Computed values

1. alpha-quartz SiO2 [P3221], Sn on Si's site next to a vacancy of O, charge +1, spin 1/2, about C1 symmetry, nucleus: O with 1 Si at 1.60 Å and 1 Sn at 1.95 Å, 1.95 Å from the atom with the most spin: DFT-HSE06 (remark: this charge is never the stable one) ¹⁷O HFC principal value A_ii (lowest in magnitude) -2.50 MHz, principal component of A(¹⁷O) with the second-largest magnitude -2.76 MHz, ¹⁷O HFC principal value A_ii (greatest in magnitude) -67.6 MHz, A_iso^core(¹⁷O) 17.7 MHz